First-principles data

a bilayer of α-In2Se3-type Ga2Te3 (fourfold side down) on α-In2Se3-type Ga2Te3 (fourfold side up) midway between AcBbA BcCaB and AcBbA CaAbC stacking, sites lettered from the bottom, anions in capitals by rev-vdW-DF2 (remark: not checked against measurements; rough, as the gap is nearly or fully closed; a layer's own planes slip at some shifts, so it may keep its form only by symmetry; sensitive to the choice of valence shells) -> interlayer sliding energy measured from the AcBbA BcCaB registry 21.23 meV per unit cell, van der Waals gap (distance between facing atomic planes) 3.548 angstrom
Ru(dmpd)2* → Ru(CH₃C(CH)CHC(CH₂)CH₃)(dmpd)* + H* on Ru(0001) at 7.5 CO per nm² precoverage, 1.59 nm² cell, dmpd: 2,4-dimethylpentadienyl by rev-vdW-DF2 (remark: this method missed its lab check on clean surfaces' barriers) -> reaction barrier measured from the adsorbed reactant 0.82 eV, difference in gas-referenced transition-state energy between the covered and clean surfaces (covered − clean) 0.37 eV
alpha-alumina, substitutional vanadium impurity at the aluminum site, charge +1, spin 1/2, about C1 symmetry, nucleus: V with 6 O at 1.80 to 2.00 Å, part of the defect and with the most spin by PBEsol on HSE06 geometries -> spin density integrated over the atom's Voronoi cell 0.926 electrons
2H-MoS₂:Se (P63/mmc, [Se] = 3.7×10²⁰ cm⁻³, 1% of S sites), layered crystal in bulk form, neutral dopant superlattice, r2SCAN+rVV10 cell parameters of the undoped host, SOC excluded by LAK on r2SCAN+rVV10 geometries (remark: not checked against measurements) -> doped-to-undoped conduction band velocity ratio at the filling level for one electron per dopant, corrected for supercell band folding 1.01, spectral weight of the unfolded conduction band at the level corresponding to one electron per dopant 100 %, Se character of the conduction band at the Fermi level corresponding to one electron per dopant 0.4 %, site-projected conduction-band weight (replaced atom, before doping, at the level reached with one electron per dopant) 0.3 %
the gas-phase protolysis RuF5 + H2O2 → Ru(OOH)F4 + HF by transition-state theory with Eckart tunneling on PW6B95-D3(BJ)//ωB97X-D3(BJ) (ωB97X-V for some structures) (remark: the same calculation in ωB97M-V missed its lab check on rates; overstated, as the saddle lies below the reactants) -> log10 of the high-pressure-limit rate constant (cm³ molecule⁻¹ s⁻¹) at 100 °C -10.6, log10 of the high-pressure-limit rate constant (cm³ molecule⁻¹ s⁻¹) at 200 °C -11.1, log10 of the high-pressure-limit rate constant (cm³ molecule⁻¹ s⁻¹) at 300 °C -11.5, log10 of the high-pressure-limit rate constant (cm³ molecule⁻¹ s⁻¹) at 400 °C -11.7
non-crystalline In-Ga oxide of metal composition In:Ga = 1:2, O atom (of those within 4 Å) whose 1s level changes most at an O vacancy holding one H (charge +1) by r2SCAN ΔSCF (remark: not checked against measurements; a learned potential made the glass; some sites aren't minima in HSE06; some sites include a lasting rearrangement of the glass) -> 1σ spread of the O 1s core-level binding-energy shift over 24 sites 0.48 eV
cubic boron nitride, Be_{B}–Hᵢ complex, charge -1, spin 1/2, about C3v symmetry, nucleus: B with 4 N at 1.54 to 1.59 Å and 1 H at 1.62 Å, 1.62 Å from the atom with the most spin, mean of 3 alike by HSE06 hybrid DFT (remark: this charge is never the stable one; in a test radical the isotropic part was over 25% off the all-electron value) -> isotropic component of the boron-11 hyperfine interaction 1.01 MHz, axial part b of the boron-11 hyperfine tensor (where A∥ = a + 2b) 2.52 MHz
amorphous Ga-Zn oxide (Ga:Zn = 1:2), O atom (bonded to 1 Ga and 3 Zn; 3.34 Å from the defect) at an O vacancy holding one H (charge -1; as H on metal; the missing O was bonded to 1 Ga and 3 Zn; nearest metals Ga at 1.7 Å, Zn at 1.9 Å, Zn at 2.1 Å, Zn at 2.3 Å and Ga at 3.5 Å) by r2SCAN meta-GGA (remark: not checked against measurements; a learned potential made the glass; metals trap two of the electrons, and in HSE06 such forms are almost never as stable as charge +1; without the cell's charged background, about 0.2 eV higher per unit of positive charge; with the core hole its sign may differ) -> initial-state O 1s binding energy relative to the average for oxygen in the defect-free film -0.03 eV, initial-state oxygen 1s core-electron binding energy minus that of the same atom without the defect -0.25 eV